First-principles data

Calculations on the Sn_Sb defect in half-Heusler HfCoSb (space group F-43m) with r²SCAN with HSE06 band edges yield a transition level above valence band (0/-1) of 0.03 eV and a transition level below conduction band (0/-1) of 1.45 eV. With r²SCAN+rVV10, we obtain for AuNb2Se6 (space group C2/m) an exfoliation energy of 22.8 meV/Å², an exfoliation energy of 83 meV/atom, a layer states at Fermi level of 0.35 per eV per atom, a layer work function of 4.99 eV and a layer thickness between outermost nuclei of 3.95 Å. Calculations on the inverse Heusler Mn2RhGa (100) surface (outermost layer MnRh, subsurface MnGa) with r2SCAN yield a work function of 4.15 eV. With HSE06, we obtain for the Ti2Pt2GaSb (112) surface (space group I-42d) (outermost layer GaSb, subsurface 2 Pt, from the bulk band edges) an ionization energy of 5.22 eV.